compound & symmetry & system & functional & result & experimental value \\
\hline
SnNb3Zr3Sb & R3 & - & DFT (r2SCAN) & average DOS within approximately ±0.2 eV of the Fermi level 1.226 states/eV per atom & - \\
ordered In0.5Ga0.5As & Cm & - & DFT (PBE) & shortest Ga–X distance (X any atom) 2.474 Å & - \\
Ni3Si5Sb & P3m1 & - & DFT (LDA) & volume 14 Å3/atom & - \\
α-PbO2-type germania & Pbcn & - & DFT (PBE) & ρ 6.058 g/cm3; average nearest-neighbor distance 1.902 Å; lattice parameter a 4.375 Å; length of lattice vector b 5.409 Å; c-axis length 4.847 Å; shortest Ge–X distance (X any atom) 1.902 Å & GeO2 (α, tetragonal, P42/mnm): density = 6.239 g/cm³ (293 K) \\
TiNb2N3 & C2/m & C2/m order & PET-MAD-S 1.6 (machine-learned potential) & volume 10 Å3/atom & - \\
Ga2NP & P-4m2 & - & HSE06+D3(BJ) & calculated minimum vertical band gap 0.333 eV & - \\
PbFI & - & freestanding sheet, in-plane strain: -1.5%, biaxial & hybrid DFT (HSE06) & ionisation energy 7.1 eV & - \\
Al2ScGa3N6 & P31m & - & SCAN & calculated electronic band gap 3.2 eV & - \\
Li2SeO3 & Cc & - & MACE-MPA-0 (machine-learned potential) & bulk modulus K 51 GPa & - \\
B2PN & - & sheet, +1.5% biaxial strain in its plane & DFT (r2SCAN) & ionisation energy 5.2 eV & - \\
AgLaO3 & Pm-3m & under an applied pressure of 10 GPa & DFT (PBEsol) & average DOS within approximately ±0.2 eV of the Fermi level 0.162 states/eV per atom & - \\
ZrW2TiSi4 & Pm & +3% shear strain between [010] and [001] & DFT (PBEsol) & average nearest-neighbor distance 2.505 Å; minimum first-shell coordination distance d_min of Zr 2.562 Å; longest Zr bond length in the first coordination shell 2.741 Å & - \\